Computed values

Task: estimate the r2SCAN meta-GGA result for AlB2-type magnesium diboride.
Answer: ρλ along the worst axis 11.2 ×10⁻¹⁶ Ω m²

Q: What does r2SCAN+U give for HfV2O6 (C2/m)?
A: The size of the spin moment per vanadium atom with spin-orbit interaction included is 0.73 Bohr magnetons.

Task: estimate the r2SCAN+rVV10 result for monoclinic Rb2Ba3Cu2Sb2S10 (#12).
Answer: Pugh's ratio B/G 2.06, P-wave velocity V_P 3.65 km/s, transverse sound velocity 1.98 km/s, average sound velocity 2.21 km/s, Θ_D 224 K and minimum phonon thermal conductivity 0.49 W m⁻¹ K⁻¹

Task: estimate the r2SCAN shifted to the HSE06 gap with spin–orbit coupling result for trigonal Bi4GeS7 (#164).
Answer: calculated excess of the optical onset over the energy gap 0.18 eV, photon energy at which the direct absorption coefficient reaches 10 μm⁻¹ 1.54 eV, direct absorption coefficient at 589 nm 29 per μm and ideal solar cell efficiency for a 0.5 μm thick absorber with direct absorption only 20.8 %

Task: estimate the r2SCAN+rVV10 result for triclinic ZnInGaTe3S (#1).
Answer: atomic volume 29.6 Å^3/atom

Task: estimate the HSE06 hybrid DFT result for triclinic Li9CrN5 (#2).
Answer: calculated band gap 2.24 eV

Task: estimate the HSE06 hybrid DFT result for rhombohedral CrSn3(PO4)6 (#146).
Answer: calculated band gap 1.64 eV

Q: What does r2SCAN meta-GGA give for orthorhombic MnFe (#59)?
A: The Bader partial charge averaged over Mn sites is 0.14 e and the Bader partial charge averaged over Fe sites is -0.14 e.

Task: estimate the r2SCAN meta-GGA result for Sr2CuAu3Al4 (P-4m2).
Answer: real dielectric function ε_1(633 nm) -10 and imaginary dielectric function ε_2(633 nm) 15

Task: estimate the r2SCAN+U+rVV10 result for hexagonal CsCoCl3 (cesium cobalt trichloride) (#194).
Answer: Pugh's ratio B/G 1.85, P-wave velocity V_P 3.19 km/s, transverse sound velocity 1.79 km/s, average sound velocity 1.99 km/s, Θ_D 199 K and minimum phonon thermal conductivity 0.42 W m⁻¹ K⁻¹

Task: estimate the r2SCAN+rVV10 result for orthorhombic YZnInTe3 (#62).
Answer: heat of formation -0.92 eV per atom

Task: estimate the r2SCAN+U result for monoclinic HfMoO4 (#12).
Answer: E(VB) − E(VB−1) in the spin channel of the valence-band maximum 0.21 eV